Task: estimate the hybrid DFT (HSE06) result for NaTl$_{2}$LuF$_{6}$ in Fm$\bar{3}$m.
Answer: computed direct band gap 5.72 eV

Q: What does hybrid DFT (HSE06) give for Cu2TaPN4 in I-4?
A: The computed direct band gap is 2.64 eV.

In experiments on LiBC4N4 (P-43m), the density is 1.228 g/cm³ (cubic, calculated from X-ray cell).
Q: What does hybrid DFT (HSE06) give for LiBC$_{4}$N$_{4}$ in P$\bar{4}$3m?
A: The computed direct band gap is 8.19 eV, the density is 1.22 g/cc and the decomposition energy (negative if stable) is 448 meV atom⁻¹.

Task: estimate the hybrid DFT (HSE06) result for Rb$_{2}$NbBr$_{6}$Cl in Fd$\bar{3}$m.
Answer: computed direct band gap 2.46 eV